Calculated properties

We ran r²SCAN on Fe5MoTa6 [Cmmm, #65] and found that its net magnetization is 0.06 μB per atom. We ran r²SCAN on TiCoIrIn [F-43m] and found that its absolute value of the spin moment μ_S at the Co site (SOC included) is 1.59 μ_B. When Sn2IrMg [Cmcm, #63] is calculated with r²SCAN, the elastic modulus c44 is 45.0 GPa, the elastic modulus c55 is 79.6 GPa and the elastic modulus c66 is 36.0 GPa. When Nb4SiC2As [P-6m2, #187] is calculated with r²SCAN, the volume-normalized absorption cross section of a small nanosphere in water (400–700 nm) is 12 μm²/μm³ and the volume-normalized absorption cross section of a small nanosphere in water (700–1350 nm) is 4.0 μm²/μm³.